Computed values

triclinic V2Mo13(1 1 0) surface (P-1), film 8.3 angstroms in thickness | PBEsol | electron work function: 3.92 eV
Au6Cu3Ga2 (P-1), (100) surface, 9.1 Å film | PBEsol | electron work function: 4.82 eV
NaPoSe2 (I41/amd), (101) surface, 10.7 Å film | EV93 | electron work function: 3.48 eV
trigonal AuCu3Sn2Bi2(11-20) surface (P3m1), film 6.4 angstroms in thickness | EV93 | electron work function: 3.73 eV
Y4TaN5 (I4), (110) surface, 10.5 Å film | HSEsol | electron work function: 2.54 eV
hexagonal La3AgAl3Ge2(10-10) surface (P-62m), film 18.9 angstroms in thickness | HSE03 | electron work function: 2.41 eV
tetragonal LuPb2(1 0 0) surface (I4/mmm), film 7.7 angstroms in thickness | r2SCAN | electron work function: 3.65 eV
monoclinic NbMoS3Se (Pm), two-dimensional crystal, 4-layer stack | HSE06+D3(BJ) (remark: doubtful) | electron work function: 6.09 eV